Calculated properties

[LDA] BP (P-6m2, #187): lowest optical phonon at the zone centre (negative if imaginary) = 39.26 cm⁻¹